Calculated properties

A full inhibitor layer of (dimethylamino)trimethylsilane (bound by SiMe3(NMe2) → SiC5H14N* + ½ H2) on bare Ru(10-10) (0.92 nm² cell, 2.2 molecules per nm²) was studied in r2SCAN+rVV10, where its largest opening diameter after removal of the most weakly bound molecule equals 4.4 Å, its θ_vdW equals 0.79, its widest opening diameter equals 3.9 Å and its mean z_top of the molecules above the surface equals 5.8 Å.